Compound	Symmetry	Case	Theory	Remark	Equilibrium activation energy of diffusion by vacancies, from its most stable site [eV]
W	Im-3m	Bi impurity	r2SCAN meta-GGA	this method missed its lab check on differences between solutes	4.83